Calculated properties

Formula & Symmetry & Functional & Result \\
\hline
TiCu2Si & P4/mmm & rev-vdW-DF2 & DOS within ~0.2 eV of E$_{F}$ 0.615 states/eV per atom; average v$_{F}$ 3.546 10⁵ m/s \\
GaAl2SbP2 & Cm & DFT-r2SCAN & formation energy from the elements -0.5 eV atom⁻¹ \\